First-principles data

crystal & space group & theory & bulk elastic modulus [GPa] & experiment \\
\hline
Mg$_{6}$N$_{3}$I$_{2}$Br & P-3m1 & DFT (r2SCAN) & 75 & - \\
Sc$_{5}$As$_{4}$S & Immm & DFT (r2SCAN) & 94 & - \\
β-tantalum & P4$_{2}$/mnm & DFT (r2SCAN) & 205 & Ta (bcc, Im-3m): bulk modulus 194 GPa (ultrasonic) \\
BiScS$_{3}$ (bismuth scandium sulfide) & R3c & r2SCAN+rVV10 & 68 & - \\
V$_{4}$W$_{5}$Mo$_{2}$ intermetallic & C2/m & DFT (r2SCAN) & 267 & - \\
Sr$_{4}$Mo$_{3}$O$_{10}$ (strontium molybdenum oxide) & I4/mmm & r2SCAN+rVV10 & 172 & - \\
RbCaIBr$_{2}$ & P4mm & r2SCAN+rVV10 & 19 & - \\
Co & P4132 & DFT (r2SCAN) & 215 & Co (P63/mmc): bulk modulus 181.5 GPa \\
Ca$_{3}$Sn intermetallic & Pm-3m & DFT (r2SCAN) & 32 & - \\
Sc3Se3S & Pm-3m & r2SCAN+rVV10 & 87 & - \\
Gd$_{4}$Mo$_{4}$O$_{11}$ (gadolinium molybdenum oxide) & Pbam & DFT (r2SCAN) & 174 & - \\
beta-sodium disulfide & - & r2SCAN+rVV10 & 30 & - \\
MgV$_{2}$TeO$_{7}$ & P-1 & DFT (r2SCAN) & 75 & - \\
HfTi3C4 & Cmmm & DFT (r2SCAN) & 255 & - \\
LaP$_{2}$ (lanthanum diphosphide) & Cc & DFT (r2SCAN) & 71 & - \\
h-ScRuSi & - & DFT (r2SCAN) & 170 & - \\